Computed values

We ran DFT-HSE06 on BaBi [C2/m] and found that its density of states within about 0.2 eV of the Fermi level is 0.141 states/eV per atom. When Na2AuCoO4 [Cm, monoclinic] is calculated with HSE12s, the volume is 14.1 Å³/atom. When Mg2PbZnSe4 [I-42m, tetragonal] is calculated with WC, the volume is 28.3 Å³/atom. When LaPdSi [I4_1md, tetragonal] (+0.75% uniaxial deformation along [110]) is calculated with r²SCAN+SOC, the calculated band gap is 0.00 eV. When CuZn2Ge [Pmm2, orthorhombic] is calculated with DFT-r2SCAN, the volume is 14.7 Å³/atom. When TlMgInI2Br4 [C2, monoclinic] is calculated with PET-OMAD-S+D3(BJ) (machine-learned potential) (remark: without LO-TO splitting), the highest zone-center phonon frequency is 255 cm-1. When Zr3Zn2Sn [P4/mmm, tetragonal] is calculated with DFT-r2SCAN, the lattice constant a is 3.120 Å, the lattice constant c is 12.10 Å, the density is 7.376 g/cm³, the mean distance to the nearest neighbour is 2.922 Å and the mean distance from Sn to its 12 nearest neighbours is 3.170 Å. We ran PET-OMat-S (machine-learned potential) on BeCdHg2Te4 [I-4, tetragonal] and found that its formation energy is -0.27 eV/atom. We ran mBEEF on HfTaGa [Fmmm, orthorhombic] and found that its formation energy is -0.38 eV/atom. We ran DFT-r2SCAN on Co2SiGe2 [P-3m1, trigonal] (constrained to the Co2GaGe2 lattice) and found that its mean distance to the nearest neighbour is 2.362 Å and its mean distance from the Si site to its 6 nearest neighbours is 2.437 Å. When V5Mo [C2/m, monoclinic] is calculated with DFT-HSE06 (remark: doubtful: it relaxed to a cell whose proportions differ from the given one's by over 8%), the lowest optical phonon at the zone centre (negative if imaginary) is 184.9 cm⁻¹. We ran DFT-HSE06 on ordered ScTe0.5Se0.5 [R-3m, rhombohedral] (remark: doubtful: it includes the strain energy of another functional's geometry) and found that its formation energy is -1.52 eV/atom.